Computed values

DFT-r2SCAN gives an O atom (bonded to 3 In; 3.74 Å from the defect) at interstitial H (charge -1; as a hydroxyl; nearest metals Zn at 2.3 Å, In at 2.5 Å, In at 2.6 Å, In at 3.0 Å and Ga at 3.5 Å) in low-density non-crystalline InGaZnO4 (mass density 5.53 g/cm³) (remark: such values missed their lab check; a learned potential made the glass; metals trap two of the electrons, and in HSE06 such forms are almost never as stable as charge +1; includes a lasting rearrangement of the glass) a quadrupole coupling C_Q of ¹⁷O of 4.60 MHz and a field-gradient asymmetry η of 0.31.
DFT-r2SCAN gives an O atom (bonded to 4 In; 3.81 Å from the defect) at an O vacancy (charge 0; the missing O was bonded to 1 In, 1 Ga and 1 Zn; nearest metals Zn at 1.7 Å, In at 1.8 Å, Ga at 2.4 Å, Zn at 2.9 Å and In at 3.2 Å) in amorphous In-Ga-Zn oxide (In:Ga:Zn = 2:1:2) (remark: such values missed their lab check; a learned potential made the glass) a quadrupole coupling C_Q of ¹⁷O of -3.01 MHz and a field-gradient asymmetry η of 0.69.
LAK on r2SCAN geometries gives an O atom (bonded to 2 In and 2 Zn; 3.18 Å from the defect) at an O vacancy (charge +2; the missing O was bonded to 2 In, 1 Ga and 1 Zn; nearest metals Zn at 1.8 Å, Ga at 2.5 Å, In at 2.6 Å, In at 2.7 Å and Zn at 3.5 Å) in amorphous In-Ga-Zn-O (In:Ga:Zn = 4:2:3) (remark: such values missed their lab check; a learned potential made the glass; the structure isn't a minimum in HSE06) a quadrupole coupling C_Q of ¹⁷O of -3.92 MHz.